First-principles data

At the DFT (PBEsol) level, Ti substituting for Ni at the (101) twin boundary in MnP-type NiSi (one solute atom per 1.01 nm²) (remark: not checked against measurements; the solute relaxes over 1 Å off that site) shows an E_seg at the most stable segregation site, relative to a substitutional site in bulk NiSi (negative if bound) of -1.26 eV.